{"compound": "α-quartz SiO₂", "system": "Fᵢ-N_O, charge -1, C1 symmetry, local vibrational mode: the only one, an asymmetric Si-N-Si stretch, in a phonon gap", "method": "DFT-r2SCAN", "remark": "its lab check passed, but had no case like this", "harmonic wavenumber [cm-1]": 1023, "harmonic wavenumber (¹⁵N in place of ¹⁴N at the defect's N) [cm-1]": 1002}
{"compound": "clean Si(001)-2×1", "system": "band of the Si-Si stretch of SiH2 bonded to C and Si (mixed with the motion of the slab's own bonds; one mode per cell) at the reacting site after the step SiH3CH3(g) → SiH2CH3* + H* (at the two atoms of one dimer (bare Si and bare Si)), 2.4 nm² cell", "method": "r²SCAN+rVV10", "remark": "the product may have lower forms", "harmonic wavenumber [cm-1]": 464}